DFT results

We ran ωB97X-D3(BJ) on gaseous MgMe⁻ (singlet, anion of: methylmagnesium) and found that its d(Mg–C) is 2.184 Å.

We ran PBE0-D3(BJ) on gaseous Mg(iPr)2 and found that its Mg-C bond length (central atom to ligand) is 2.119 Å, its intrinsic atomic orbital partial charge on the central magnesium is 1.33 e and its Bader partial charge on the Mg centre is 1.51 e.

When gaseous MgMe(NH2)⁺ (doublet, cation of: amido(methyl)magnesium) is calculated with ωB97X-D3(BJ), the d(Mg–C) is 2.040 Å, the d(Mg–N) is 2.132 Å and the ∠C–Mg–N is 180 degrees.

We ran ωB97X-D3(BJ) on gaseous Mg(CF3)Cl⁺ (doublet, cation of: chloro(trifluoromethyl)magnesium) and found that its d(Mg–C) is 2.743 Å, its d(Mg–Cl) is 2.112 Å and its ∠C–Mg–Cl is 178 degrees.

When gaseous MgMe(OH) (name: hydroxo(methyl)magnesium) is calculated with ωB97X-D3(BJ), the d(Mg–C) is 2.073 Å, the d(Mg–O) is 1.770 Å and the ∠C–Mg–O is 180 degrees.

When gaseous Mg(vinyl)Cl⁺ (doublet, cation of: chloro(vinyl)magnesium) is calculated with ωB97X-D3(BJ), the center-to-ligand Mg-C separation is 2.222 Å, the d(Mg–Cl) is 2.125 Å and the ∠C–Mg–Cl is 171 degrees.

We ran PBE0-D3(BJ) on gaseous Mg(C5Me5)2 and found that its Mg-C bond length (central atom to ligand) is 2.298 Å, its intrinsic atomic orbital partial charge on the central magnesium is 1.79 e and its Bader partial charge on the Mg centre is 1.69 e.

When gaseous MgMe(NH2) (name: amido(methyl)magnesium) is calculated with ωB97X-D3(BJ), the d(Mg–C) is 2.079 Å, the d(Mg–N) is 1.896 Å and the ∠C–Mg–N is 180 degrees.

When gaseous MgEt2⁻ (doublet, anion of: diethylmagnesium) is calculated with ωB97X-D3(BJ), the center-to-ligand Mg-C separation is 2.159 Å and the C–Mg–C valence angle is 120 degrees.

We ran PBE0-D3(BJ) on gaseous MgEtCl and found that its Mg-C bond length (central atom to ligand) is 2.083 Å, its Mg-Cl bond length (central atom to ligand) is 2.195 Å, its intrinsic atomic orbital partial charge on the central magnesium is 1.45 e and its Bader partial charge on the Mg centre is 1.59 e.